PBEsol run on Bi3SbO2S4, sheet finished: ΔE_mix vs. isostructural 2D Sb2OS2 and 2D Bi2OS2 = -17.98 meV atom⁻¹